Calculated properties

Q: What does DFT (PBE) give for tau-Ni21Sc2B6?
A: The net magnetic moment μ is 0.00 μB per atom.

Q: What does DFT (PBEsol) give for VW3S7Se [P3m1] (+2% isotropic strain within the (0001) plane)?
A: The net magnetic moment μ is 0.05 μB per atom.

Q: What does LDA (VWN) give for NbFeBa2O6 [P4/mmm] (remark: not the ground state)?
A: The net magnetic moment μ is 0.39 μB per atom.

Q: What does HSEsol give for CrZrN2 [P-3m1] (remark: not the ground state)?
A: The net magnetic moment μ is 0.65 μB per atom.

Task: estimate the PBE+D3(BJ) result for MoYSe3 [P3m1].
Answer: net magnetic moment μ 0.25 μB per atom

Task: estimate the DFT (PBE) result for ReMgSr2O6 [Fm-3m] ([001], [110] shear strain component = +4.5%).
Answer: net magnetic moment μ 0.10 μB per atom

Q: What does revPBE give for CrYO3 [R3c]?
A: The net magnetic moment μ is 0.00 μB per atom.

Task: estimate the optB88-vdW result for Ni2Co3Mn3N2 [P-4m2].
Answer: net magnetic moment μ 0.98 μB per atom

Task: estimate the revTPSS result for Fe4N [Pm-3m] (on the lattice of V4N).
Answer: net magnetic moment μ 2.12 μB per atom
Measurements on unstrained Fe4N (γ', Pm-3m) find a saturation moment per atom of 1.76 μB (low temperature).

Q: What does DFT (PBE) give for MnPS3 [C2/m] (+2.4% isotropic strain within the (001) plane)?
A: The net magnetic moment μ is 0.00 μB per atom.

Q: What does DFT-LDA give for NiO [Cmce] (at the lattice parameters of SnO)?
A: The net magnetic moment μ is 1.00 μB per atom.

Q: What does rVV10 give for Pt2Co3Mn3 [P4mm] (-1% isotropic strain within the (001) plane) (remark: not the ground state)?
A: The net magnetic moment μ is 1.95 μB per atom.